Simulation summary

crystal	space group	functional	total magnetic moment per atom [μ_B/atom]
trigonal Zn2NiRe2TeO14	P-3	r2SCAN+rVV10	0.0
rhombohedral Zr2GeSeS4	R3m	r²SCAN	0.0